* wurtzite AlN, selenium on the nitrogen site, charge 0, spin 1/2, about Cs symmetry, nucleus: Se with 4 Al at 2.28 to 2.36 Å, part of the defect, 2.36 Å from the atom with the most spin: hybrid DFT (HSE06) (remark: the isotropic part lacks core polarization; in a test radical the isotropic part was over 25% off the all-electron value) Fermi contact hyperfine parameter a of ⁷⁷Se -3.77 MHz, uniaxial hyperfine parameter (A∥ − A_iso)/2 of selenium-77 0.31 MHz
* monoclinic Ga2O3, selenium on the oxygen site, charge +1, spin 1/2, on the O site with 3 Ga at a mean 1.91 Å, about C1 symmetry, nucleus: Se with 3 Ga at 2.32 to 2.51 Å and 1 O at 2.56 Å, part of the defect and with the most spin: hybrid DFT (HSE06) (remark: this charge is never the stable one; the isotropic part lacks core polarization; in a test radical the isotropic part was over 25% off the all-electron value) Fermi contact hyperfine parameter a of ⁷⁷Se 290 MHz, uniaxial hyperfine parameter (A∥ − A_iso)/2 of selenium-77 316 MHz
* Si-I, substitutional sulfur atom next to a substitutional selenium atom, charge +1, spin 1/2, about C3v symmetry, nucleus: Se with 3 Si at 2.41 Å, part of the defect, 4.19 Å from the atom with the most spin: hybrid DFT (HSE06) (remark: probably depends on the cell's size; sensitive to the k-mesh; the isotropic part lacks core polarization; in a test radical the isotropic part was over 25% off the all-electron value) Fermi contact hyperfine parameter a of ⁷⁷Se 526 MHz, uniaxial hyperfine parameter (A∥ − A_iso)/2 of selenium-77 6.04 MHz